DFT results

Q: What does RPBE on rescaled PBEsol geometries give for the step along [-12-10] (that of faces tilted towards (0001)) on the (10-11) surface of Co (space group P6<sub>3</sub>/mmc) (one-layer step derived from non-reconstructed vicinal (30-34), 14.5 Å terraces capped by a narrowly spaced plane pair, energetically preferred edge termination at the PBEsol level, its lowest-coordination site being Co with 7 nearest neighbors) (remark: such dipoles came out smaller than the few measured ones)?
A: The step dipole moment per period (positive if it lowers the work function) is 0.118 D.